DFT results

Crystal & Case & Functional & Lowest Ru–F Wiberg bond index & max. WBI(Ru–F) & WBI_min(Ru–OH) & Largest Ru–hydroxide Wiberg bond order & Lowest Ru–OH2 Wiberg bond index & Highest WBI among the Ru–H2O bonds \\
\hline
water-solvated [RuF₂(OH)₂(H₂O)₂] complex & octahedral coordination, spin triplet & ωB97M-V/SMD//B3LYP-D4 with no outer waters & 0.53 & 0.54 & 0.76 & 0.77 & 0.25 & 0.26 \\